Task: estimate the DFT-PBEsol result for BaSr2LaO4 in Cm.
Answer: density of states within about 0.4 eV of the Fermi level 0.215 states/eV per atom, shear modulus (Hill average) 54.06 GPa, Young's modulus (Hill average) 136.7 GPa, highest zone-centre vibration of the computed cell 370.1 cm⁻¹, energy of mixing from Ba3LaO4 and Sr3LaO4 in the C2/m structure 1.833 meV/atom and Poisson's ratio (Hill average) 0.264

Q: What does PBEsol+U give for aluminium vanadate (AlVO4) in F-43m?
A: The Poisson's ratio (Hill average) is 0.393, the longitudinal speed of sound in a polycrystal is 8.348 km/s, the transverse speed of sound in a polycrystal is 3.510 km/s and the elastic Debye temperature is 427.7 K.